Hf₅MnRh₄ (P4/mmm, #123)
functional: hybrid DFT (HSE06)
heat of formation: -0.74 eV per atom

Hg₄LaZn (Pmma, #51)
functional: PET-OMAD-S (machine-learned potential)
heat of formation: -0.31 eV per atom

CsNa₂Sb (R3m, #160)
functional: vdW-DF3-opt1
remark: doubtful: it includes the strain energy of another functional's geometry
heat of formation: -0.43 eV per atom

Ir₈Si (I4/mmm, #139)
functional: DFT (r2SCAN)
heat of formation: 0.01 eV per atom

CdAu₄As₂ (R3̄m, #166)
functional: hybrid DFT (HSE06)
remark: doubtful: it includes the strain energy of another functional's geometry
heat of formation: 0.14 eV per atom

ordered Mg₀.₅Zn₀.₅O (Pna2₁, #33)
functional: DFT (r2SCAN)
heat of formation: -2.30 eV per atom

Lu₂GeBr₂ (P3̄m1, #164)
functional: rev-vdW-DF2
heat of formation: -1.53 eV per atom

BaSrMg₅Cu₅ (Pmmm, #47)
functional: DFT (PBEsol)
heat of formation: -0.03 eV per atom

CaPd₅AlGa (Cmcm, #63)
functional: DFT (r2SCAN)
heat of formation: -0.75 eV per atom

TaMo₆Cr (C2/m, #12), chemically ordered, C2/m
functional: DFT (r2SCAN)
heat of formation: 0.01 eV per atom

C₇H₇ClO₄ (P1̄, #2)
functional: rVV10
heat of formation: -0.59 eV per atom

MgRuO4 (I41/a)
functional: SevenNet-0 (machine-learned potential)
heat of formation: -1.37 eV per atom

Hf₂TaW₆ (C2/m, #12)
functional: hybrid DFT (HSE06)
heat of formation: 0.09 eV per atom

CsSn₄Bi₃ (P4/mmm, #123)
functional: DFT (r2SCAN)
heat of formation: -0.03 eV per atom

PtNi3Al4 (Im-3m)
functional: LAK
remark: doubtful: it includes the strain energy of another functional's geometry
heat of formation: -0.69 eV per atom

Ca₄Ti₃O₁₀ (I4/mmm, #139)
functional: DFT (r2SCAN)
heat of formation: -3.41 eV per atom
experimental value: Ca4Ti3O10 (Pbca): formation enthalpy -5664.7 kJ/mol (298 K)

TiWO₅ (Amm2, #38)
functional: DFT (r2SCAN)
heat of formation: -2.64 eV per atom

ordered Al₂Te₁.₅Se₁.₅ (Cm, #8)
functional: DFT (PBEsol)
heat of formation: -0.60 eV per atom

Mn₄Fe₂PbAs (P4̄m2, #115)
functional: DFT (r2SCAN)
remark: doubtful: it includes the strain energy of another functional's geometry
heat of formation: 0.36 eV per atom

Pt₃AgIn₂ (P4/mmm, #123)
functional: mBEEF
heat of formation: -0.29 eV per atom

CoSbTe (Pmn2₁, #31)
functional: MACE-MPA-0 (machine-learned potential)
heat of formation: -0.23 eV per atom

CoPt₂Cu₃ (Pmmm, #47)
functional: WC
remark: doubtful: it includes the strain energy of another functional's geometry
heat of formation: -0.06 eV per atom

ordered Zr₀.₅Ti₂.₅C₂ (P3m1, #156)
functional: SCAN
remark: doubtful: it includes the strain energy of another functional's geometry
heat of formation: -0.82 eV per atom

C9H11NS3 (P1)
functional: rVV10
heat of formation: -0.10 eV per atom

MgFeSn₂O₆ (R3, #146)
functional: MS0
remark: doubtful: it includes the strain energy of another functional's geometry
heat of formation: -1.88 eV per atom

CrRh₂Pb (I4/mmm, #139)
functional: MACE-MPA-0 (machine-learned potential)
heat of formation: 0.05 eV per atom

Al₂ZnSnN₄ (Pm, #6)
functional: RPA@r²SCAN
remark: doubtful: it includes the strain energy of another functional's geometry
heat of formation: -0.78 eV per atom

ordered AuInTe₀.₂₅Se₁.₇₅ (Pm, #6)
functional: DFT (PBEsol)
heat of formation: -0.29 eV per atom

RhCuIn₃ (I4mm, #107)
functional: BEEF-vdW
heat of formation: -0.06 eV per atom

HgPb4SSe4 (R3m)
functional: DFT (PBEsol)
heat of formation: -0.27 eV per atom

ordered HgS₀.₂₅Se₀.₅Te₀.₂₅ (I4̄2m, #121)
functional: DFT (r2SCAN)
remark: doubtful
heat of formation: -0.20 eV per atom

Nb₂CrMn₃Ir₆ (C2/m, #12)
functional: PET-OMat-S (machine-learned potential)
heat of formation: -0.36 eV per atom